First-principles data

[dielectric-dependent range-separated hybrid r²SCAN] free-standing 1T-HfSe2 ML with OH in place of one Se atom (remark: a shallow level, mostly set by the cell's size; depends on the cell's size; one charge is never the lowest in HSE06 (negative U); such values missed their lab check): (1+/0) charge transition level above the VBM = 1.51 eV, (1+/0) charge transition level below the CBM = 0.55 eV, (+1/0) transition level referenced to vacuum = -4.98 eV
[LAK with a full core hole on r²SCAN geometries] amorphous In-Zn oxide (In:Zn = 1:3), O atom (neighbours Zn at 1.96 Å (which has 4 O), Zn at 1.98 Å (4 O), Zn at 2.00 Å (4 O), Zn at 2.00 Å (4 O)), defect-free, quenched sample 4, 1 eV broadening, energy scale calibrated to ZnO's measured peak (remark: not checked against measurements; a learned potential made the glass): absolute height of the 1st of 4 peaks in the oxygen K-edge absorption spectrum = 1.06 Mb, O K-edge absorption cross section at the 2nd of 4 peaks = 0.46 Mb, photoabsorption cross-section σ at the 3rd of 4 O K-edge peaks = 0.40 Mb, O K-edge XAS intensity at the top of peak 4 of 4 (as a cross section) = 0.36 Mb